First-principles data

Compound; Space group; Method; Density of states within about 0.2 eV of the Fermi level [states/eV per atom]; Mean Fermi velocity [10⁵ m/s]
Br; I4/mmm; vdW-DF3-opt1; 0.424; 12.87